Calculated properties

crystal, space group, theory, work function φ [eV]
(310) cubic NdPt3 surface, "Pm-3m, cubic", DFT-r2SCAN, 3.74